Relaxed structures from a DFT study of the Ga vacancy at the Ga core of the Lomer edge dislocation in GaAs (F-43m)

They can include metastable forms and reference structures, such as a clean host or a free molecule. Learned potentials proposed many of the starting structures, and made any amorphous part.

The defect in the dipole's cell (As280Ga279, net moment 1 μB), relaxed in r2SCAN:
559
Lattice="19.9079 -20.1493 -2.0116 19.9108 20.1493 1.9971 0 0 16.0337" pbc="T T T"
Ga 19.959 -18.005 -0.009
As 22.053 -16.564 -0.011
As 18.087 -16.508 -0.006
Ga 24.432 -12.277 -0.014
Ga 16.547 -12.152 -0.003
Ga 20.442 -12.243 -0.007
Ga 12.634 -11.992 0.002
As 26.506 -10.875 -0.015
As 18.527 -10.753 -0.003
As 22.452 -10.804 -0.01
As 10.62 -10.685 0.001
As 14.639 -10.69 0
Ga 8.688 -6.656 -0.01
Ga 16.474 -6.566 0
Ga 20.343 -6.465 -0.015
Ga 24.366 -6.456 -0.014
Ga 28.47 -6.372 -0.014
Ga 32.579 -6.373 -0.016
As 10.677 -5.346 -0.018
As 6.787 -5.205 -0.016
As 14.48 -5.227 -0.009
As 18.314 -5.028 -0.015
As 22.291 -5.018 -0.012
As 26.345 -4.969 -0.011
As 34.702 -4.971 -0.017
As 30.524 -4.859 -0.013
Ga 9.353 -1.246 -0.001
Ga 15.659 -0.861 -0.027
Ga 5.575 -0.813 -0.003
Ga 1.564 -0.738 -0.001
Ga 19.658 -0.742 -0.014
Ga 23.706 -0.697 -0.01
Ga 37.338 -0.697 -0.016
Ga 27.79 -0.624 -0.012
Ga 33.254 -0.625 -0.013
Ga 12.614 -6.718 0.064
Ga 11.737 -1.022 0.333
As 19.562 -19.404 1.995
Ga 18.302 -15.095 1.998
Ga 22.261 -15.138 1.993
As 20.334 -13.665 1.998
As 24.347 -13.731 1.99
As 16.479 -13.528 2.001
Ga 10.613 -9.361 2.016
Ga 14.639 -9.363 2.016
Ga 18.523 -9.36 2.003
Ga 22.45 -9.356 1.992
Ga 26.496 -9.383 1.988
Ga 30.525 -9.385 1.986
As 12.628 -8.068 2.04
As 8.634 -8.005 1.998
As 16.566 -7.935 2.007
As 20.457 -7.893 1.992
As 24.456 -7.918 1.991
As 28.504 -7.87 1.989
Ga 10.63 -4.059 2.002
Ga 6.856 -3.866 2.001
Ga 14.427 -3.899 2
Ga 18.159 -3.628 1.997
Ga 22.121 -3.591 1.995
Ga 26.218 -3.513 1.994
Ga 34.833 -3.515 1.989
Ga 30.525 -3.361 1.99
As 8.814 -2.526 2.008
As 12.465 -2.545 2.047
As 5.139 -2.21 1.999
As 16.11 -2.213 1.999
As 20.038 -2.142 1.993
As 24.048 -2.115 1.995
As 37.003 -2.117 1.988
As 28.214 -2.017 1.992
As 32.835 -2.018 1.991
Ga 8.194 1.923 2.002
Ga 13.023 1.93 1.996
Ga 4.065 2.103 2.002
Ga 17.16 2.086 1.983
Ga 21.18 2.144 1.992
Ga 25.109 2.206 1.994
Ga 35.94 2.205 1.992
Ga 28.789 2.67 1.996
Ga 32.259 2.669 1.993
As 10.614 3.128 1.992
As 6.251 3.475 1.996
As 14.975 3.466 1.976
As 19.079 3.577 1.987
As 23.052 3.644 1.993
As 26.764 3.923 1.996
As 34.284 3.921 1.995
As 30.525 4.267 1.997
Ga 8.6 7.739 1.995
Ga 12.633 7.739 1.992
Ga 16.706 7.866 1.985
Ga 20.702 7.907 1.992
Ga 24.606 8.01 1.996
Ga 28.515 8.16 1.996
As 10.616 9.257 1.994
As 14.635 9.272 1.992
As 18.688 9.34 1.989
As 22.619 9.399 1.994
As 26.516 9.474 1.996
Ga 24.687 13.604 1.983
Ga 16.775 13.692 1.994
Ga 20.799 13.683 1.991
As 18.848 15.129 1.994
As 22.826 15.122 1.99
Ga 19.955 -18.004 4
As 22.047 -16.56 3.999
As 18.084 -16.508 4.003
Ga 24.432 -12.277 3.995
Ga 16.553 -12.16 4.011
Ga 20.444 -12.244 4.004
Ga 12.633 -11.995 4.013
As 26.505 -10.873 3.992
As 18.529 -10.754 4.009
As 22.453 -10.803 3.998
As 10.612 -10.695 4.02
As 14.645 -10.702 4.019
Ga 8.643 -6.68 4.013
Ga 12.603 -6.692 4.015
Ga 16.496 -6.57 4.014
Ga 20.366 -6.475 4.001
Ga 24.378 -6.46 3.997
Ga 28.474 -6.373 3.994
Ga 32.577 -6.374 3.992
As 10.627 -5.368 4.019
As 6.74 -5.224 4.007
As 14.5 -5.23 4.024
As 18.349 -5.039 4.003
As 22.312 -5.023 3.999
As 26.356 -4.971 3.997
As 34.695 -4.972 3.992
As 30.526 -4.858 3.994
Ga 9.397 -1.228 4.007
Ga 11.828 -1.217 4.034
Ga 5.554 -0.819 4.005
Ga 15.682 -0.82 3.998
Ga 1.546 -0.741 4.007
Ga 19.69 -0.74 3.999
Ga 23.725 -0.697 4
Ga 37.327 -0.698 3.993
Ga 27.802 -0.625 3.998
Ga 33.248 -0.625 3.996
As 7.753 0.537 4
As 13.482 0.539 3.987
As 3.685 0.701 4.006
As 17.549 0.701 3.997
As 21.58 0.75 4
As 25.61 0.826 3.999
As 35.441 0.824 3.996
As 29.279 1.334 4.001
As 31.769 1.333 3.998
Ga 10.615 4.662 3.997
Ga 6.407 4.924 4
Ga 14.821 4.923 3.985
Ga 18.879 5.006 3.993
Ga 22.843 5.06 3.998
Ga 26.678 5.296 4
Ga 34.375 5.293 4
Ga 30.526 5.565 4.001
As 8.581 6.231 3.997
As 12.649 6.231 3.993
As 16.793 6.413 3.989
As 20.806 6.482 3.995
As 24.667 6.631 4
As 28.516 6.828 4.002
As 32.537 6.825 4.003
Ga 14.647 10.764 3.997
Ga 18.692 10.789 3.994
Ga 22.629 10.798 3.995
Ga 26.538 10.825 3.997
As 16.686 12.229 3.997
As 24.589 12.229 3.99
As 12.638 12.277 3.999
As 20.685 12.254 3.995
Ga 22.997 16.527 4
Ga 19.024 16.558 4.001
As 21.111 18.005 3.999
As 19.562 -19.403 6.005
Ga 18.306 -15.1 6.01
Ga 22.262 -15.138 6.006
As 20.335 -13.665 6.01
As 24.347 -13.731 6.002
As 16.482 -13.536 6.013
Ga 18.526 -9.36 6.015
Ga 22.455 -9.359 6.004
Ga 26.499 -9.384 5.998
Ga 30.525 -9.385 5.995
Ga 10.618 -9.345 6.018
Ga 14.633 -9.348 6.015
As 8.618 -8.015 6.022
As 12.629 -8.031 6.016
As 16.571 -7.93 6.024
As 20.465 -7.897 6.007
As 24.461 -7.92 6.002
As 28.506 -7.87 5.998
Ga 10.623 -4.026 6.013
Ga 6.844 -3.863 6.011
Ga 14.394 -3.861 6.021
Ga 18.163 -3.626 6.006
Ga 22.128 -3.593 6.004
Ga 26.222 -3.514 6.003
Ga 34.83 -3.515 5.998
Ga 30.526 -3.361 6
As 8.794 -2.515 6.002
As 12.444 -2.508 6.022
As 5.125 -2.212 6.008
As 16.11 -2.209 6.003
As 20.043 -2.143 6.005
As 24.053 -2.115 6.005
As 36.998 -2.117 5.997
As 28.217 -2.017 6.002
As 32.833 -2.018 6.001
Ga 8.185 1.928 5.999
Ga 13.04 1.947 5.975
Ga 4.058 2.106 6.009
Ga 17.174 2.109 5.998
Ga 21.189 2.151 6.005
Ga 25.114 2.207 6.004
Ga 35.937 2.204 6.001
Ga 28.79 2.671 6.006
Ga 32.259 2.669 6.003
As 10.614 3.129 5.995
As 6.244 3.48 6.004
As 14.989 3.484 5.99
As 19.094 3.59 6.004
As 23.06 3.65 6.006
As 26.766 3.925 6.005
As 34.284 3.922 6.004
As 30.525 4.267 6.005
Ga 8.598 7.742 5.999
Ga 12.634 7.74 5.997
Ga 16.708 7.867 5.999
Ga 20.701 7.906 6.001
Ga 24.603 8.01 6.005
Ga 28.507 8.153 6.011
As 10.617 9.258 6.001
As 14.636 9.273 6.001
As 18.688 9.342 6
As 22.617 9.401 6.001
As 26.513 9.476 6.004
Ga 24.653 13.586 6.003
Ga 16.766 13.688 6.003
Ga 20.779 13.675 6.003
As 18.832 15.125 6.004
As 22.797 15.112 6.002
Ga 19.962 -18.006 8.011
As 22.056 -16.565 8.01
As 18.089 -16.51 8.015
Ga 24.431 -12.275 8.006
Ga 16.551 -12.157 8.014
Ga 20.441 -12.24 8.015
Ga 12.632 -11.994 8.018
As 26.505 -10.873 8.003
As 22.452 -10.802 8.011
As 10.613 -10.692 8.016
As 14.643 -10.698 8.014
As 18.525 -10.749 8.022
Ga 8.648 -6.673 8.028
Ga 12.61 -6.694 8.017
Ga 16.486 -6.558 8.03
Ga 20.362 -6.472 8.011
Ga 24.377 -6.459 8.007
Ga 28.474 -6.373 8.004
Ga 32.577 -6.374 8.002
As 10.638 -5.363 8.015
As 6.747 -5.216 8.023
As 14.488 -5.208 8.037
As 18.345 -5.034 8.013
As 22.31 -5.022 8.009
As 26.354 -4.97 8.007
As 34.696 -4.972 8.002
As 30.525 -4.858 8.004
Ga 9.377 -1.214 7.99
Ga 11.798 -1.143 7.952
Ga 5.549 -0.816 8.009
Ga 15.678 -0.817 8.004
Ga 1.546 -0.74 8.015
Ga 19.687 -0.739 8.008
Ga 23.723 -0.697 8.01
Ga 37.328 -0.698 8.002
Ga 27.8 -0.625 8.008
Ga 33.248 -0.625 8.006
As 7.739 0.548 8.005
As 13.484 0.569 7.977
As 3.682 0.703 8.014
As 17.545 0.703 8.004
As 21.578 0.75 8.01
As 25.608 0.826 8.01
As 35.442 0.824 8.006
As 29.279 1.333 8.011
As 31.768 1.332 8.007
Ga 10.611 4.676 7.985
Ga 6.408 4.923 8.009
Ga 14.821 4.921 8.001
Ga 18.878 5.009 8.012
Ga 22.843 5.063 8.012
Ga 26.673 5.292 8.013
Ga 34.375 5.29 8.01
Ga 30.524 5.563 8.011
As 8.577 6.237 8.003
As 12.65 6.234 8.001
As 16.791 6.414 8.008
As 20.806 6.485 8.011
As 24.667 6.636 8.014
As 28.511 6.821 8.014
As 32.536 6.821 8.013
Ga 14.644 10.764 8.007
Ga 18.688 10.788 8.007
Ga 22.62 10.793 8.01
Ga 26.525 10.815 8.015
As 16.682 12.228 8.008
As 24.577 12.221 8.012
As 12.636 12.278 8.008
As 20.678 12.252 8.008
Ga 22.985 16.524 8.007
Ga 19.017 16.556 8.009
As 21.102 18.004 8.008
As 12.427 -2.474 9.941
Ga 12.972 1.964 9.948
As 19.586 -19.409 10.015
Ga 18.303 -15.095 10.017
Ga 22.263 -15.137 10.012
As 20.335 -13.666 10.016
As 24.348 -13.73 10.009
As 16.479 -13.528 10.02
Ga 10.615 -9.355 10.02
Ga 14.636 -9.358 10.017
Ga 22.447 -9.354 10.015
Ga 26.495 -9.383 10.008
Ga 30.524 -9.384 10.005
Ga 18.514 -9.349 10.026
As 12.628 -8.057 10
As 8.644 -7.988 10.049
As 16.554 -7.918 10.038
As 20.454 -7.89 10.02
As 24.455 -7.918 10.013
As 28.503 -7.87 10.007
Ga 10.639 -4.061 10.033
Ga 6.862 -3.856 10.031
Ga 18.145 -3.622 10.016
Ga 22.115 -3.59 10.012
Ga 26.215 -3.513 10.012
Ga 34.835 -3.514 10.007
Ga 30.525 -3.361 10.009
As 8.834 -2.52 9.994
As 5.147 -2.203 10.02
As 16.091 -2.206 10.014
As 20.028 -2.141 10.015
As 24.043 -2.115 10.015
As 37.007 -2.117 10.007
As 28.212 -2.017 10.013
As 32.837 -2.018 10.011
Ga 8.203 1.934 9.997
Ga 4.07 2.103 10.019
Ga 17.152 2.092 10.013
Ga 21.176 2.145 10.017
Ga 25.107 2.206 10.016
Ga 35.942 2.204 10.01
Ga 28.788 2.668 10.017
Ga 32.258 2.667 10.013
As 10.596 3.151 9.989
As 6.253 3.476 10.017
As 14.966 3.465 10.009
As 19.076 3.577 10.018
As 23.049 3.644 10.016
As 26.763 3.921 10.018
As 34.285 3.918 10.014
As 30.523 4.264 10.015
Ga 8.599 7.742 10.009
Ga 12.632 7.741 10.006
Ga 16.708 7.871 10.011
Ga 20.703 7.911 10.015
Ga 24.607 8.015 10.021
Ga 28.509 8.156 10.015
As 10.616 9.259 10.011
As 14.635 9.274 10.011
As 18.689 9.344 10.013
As 22.619 9.403 10.018
As 26.517 9.482 10.027
Ga 24.66 13.591 10.018
Ga 16.767 13.689 10.013
Ga 20.782 13.677 10.014
As 18.834 15.126 10.014
As 22.801 15.115 10.014
Ga 14.384 -3.87 10.067
As 13.399 0.532 11.942
Ga 19.963 -18.003 12.017
As 22.057 -16.563 12.014
As 18.089 -16.508 12.02
Ga 24.432 -12.276 12.013
Ga 16.546 -12.152 12.024
Ga 20.442 -12.243 12.019
Ga 12.634 -11.993 12.025
As 26.506 -10.875 12.011
As 18.526 -10.754 12.022
As 22.451 -10.804 12.017
As 10.621 -10.685 12.03
As 14.639 -10.69 12.028
Ga 12.614 -6.715 11.982
Ga 16.45 -6.539 12.046
Ga 20.339 -6.463 12.026
Ga 24.363 -6.455 12.017
Ga 28.469 -6.372 12.012
Ga 32.578 -6.373 12.01
As 6.787 -5.201 12.043
As 18.308 -5.024 12.027
As 22.287 -5.017 12.02
As 26.343 -4.969 12.016
As 34.702 -4.971 12.011
As 30.523 -4.859 12.012
Ga 9.47 -1.251 11.965
Ga 5.619 -0.815 12.02
Ga 15.616 -0.841 12.028
Ga 1.581 -0.739 12.025
Ga 19.645 -0.744 12.022
Ga 23.7 -0.697 12.019
Ga 37.344 -0.698 12.011
Ga 27.788 -0.625 12.017
Ga 33.257 -0.625 12.015
As 7.846 0.54 12.013
As 3.732 0.694 12.026
As 17.495 0.679 12.024
As 21.548 0.739 12.022
As 25.592 0.822 12.019
As 35.454 0.822 12.014
As 29.277 1.329 12.02
As 31.768 1.329 12.016
Ga 10.613 4.673 12.003
Ga 6.408 4.926 12.017
Ga 14.815 4.92 12.005
Ga 18.875 5.011 12.017
Ga 22.84 5.061 12.018
Ga 26.677 5.296 12.02
Ga 34.375 5.292 12.016
Ga 30.526 5.564 12.018
As 8.579 6.235 12.014
As 12.648 6.234 12.01
As 16.787 6.412 12.015
As 20.804 6.483 12.017
As 24.666 6.63 12.02
As 28.516 6.827 12.021
As 32.537 6.823 12.019
Ga 14.645 10.765 12.016
Ga 18.694 10.793 12.018
Ga 22.631 10.801 12.023
Ga 26.547 10.836 12.033
As 16.686 12.229 12.018
As 24.591 12.231 12.028
As 12.637 12.278 12.017
As 20.688 12.256 12.02
Ga 23.003 16.529 12.018
Ga 19.028 16.559 12.018
As 21.117 18.006 12.019
Ga 8.705 -6.629 12.057
As 10.702 -5.308 12.083
As 14.447 -5.187 12.089
As 11.975 -1.425 12.085
As 19.574 -19.406 14.019
Ga 18.303 -15.095 14.024
Ga 22.263 -15.138 14.019
As 20.335 -13.666 14.022
As 24.35 -13.733 14.015
As 16.479 -13.529 14.027
Ga 18.518 -9.359 14.025
Ga 22.449 -9.357 14.02
Ga 26.496 -9.383 14.015
Ga 30.524 -9.385 14.013
Ga 10.638 -9.338 14.033
Ga 14.617 -9.341 14.031
As 8.637 -8.011 14.031
As 12.631 -8.006 14.037
As 16.562 -7.933 14.031
As 20.456 -7.895 14.022
As 24.455 -7.919 14.018
As 28.504 -7.87 14.015
Ga 7.099 -3.832 14.03
Ga 17.929 -3.622 14.022
Ga 22.034 -3.587 14.021
Ga 26.184 -3.512 14.02
Ga 34.849 -3.513 14.015
Ga 30.521 -3.359 14.017
As 9.196 -2.578 14.012
As 15.71 -2.298 14.019
As 5.306 -2.223 14.026
As 19.878 -2.166 14.021
As 23.986 -2.122 14.021
As 37.034 -2.119 14.014
As 28.189 -2.019 14.019
As 32.847 -2.019 14.017
Ga 8.211 1.937 14.02
Ga 12.961 1.918 13.988
Ga 4.072 2.107 14.026
Ga 17.153 2.099 14.015
Ga 21.175 2.148 14.021
Ga 25.106 2.208 14.021
Ga 35.942 2.206 14.018
Ga 28.789 2.669 14.023
Ga 32.258 2.667 14.019
As 10.601 3.144 14.015
As 14.948 3.443 13.992
As 6.257 3.475 14.019
As 19.075 3.582 14.019
As 23.049 3.645 14.021
As 26.764 3.922 14.023
As 34.284 3.92 14.02
As 30.524 4.266 14.022
Ga 8.6 7.74 14.021
Ga 12.63 7.74 14.016
Ga 16.707 7.87 14.017
Ga 20.701 7.908 14.02
Ga 24.605 8.01 14.023
Ga 28.516 8.16 14.026
As 10.615 9.259 14.02
As 14.634 9.273 14.019
As 18.689 9.342 14.019
As 22.619 9.399 14.022
As 26.517 9.473 14.025
Ga 24.688 13.604 14.034
Ga 16.775 13.692 14.023
Ga 20.8 13.683 14.025
As 18.849 15.129 14.023
As 22.827 15.123 14.026
Ga 11.244 -3.939 14.075
Ga 13.777 -3.853 14.084
As 13.496 0.533 15.981
As 7.758 0.551 16.019
As 3.699 0.699 16.028
As 17.515 0.679 16.007
As 21.558 0.74 16.02
As 25.597 0.823 16.023
As 35.449 0.823 16.021
As 29.277 1.331 16.026
As 31.769 1.33 16.023
Ga 10.616 4.668 16.028
Ga 6.41 4.921 16.026
Ga 14.807 4.905 16.002
Ga 18.875 5.009 16.021
Ga 22.841 5.061 16.024
Ga 26.677 5.295 16.026
Ga 34.374 5.293 16.024
Ga 30.527 5.565 16.026
As 8.581 6.232 16.024
As 12.648 6.231 16.019
As 16.781 6.402 16.013
As 20.804 6.482 16.023
As 24.666 6.63 16.026
As 28.516 6.825 16.027
As 32.537 6.825 16.027
Ga 14.645 10.765 16.023
Ga 18.693 10.791 16.022
Ga 22.628 10.795 16.025
Ga 26.54 10.822 16.026
As 16.686 12.229 16.024
As 24.588 12.222 16.025
As 12.637 12.278 16.025
As 20.687 12.255 16.024
Ga 23.099 16.535 16.024
Ga 19.067 16.561 16.026
As 21.185 17.999 16.025
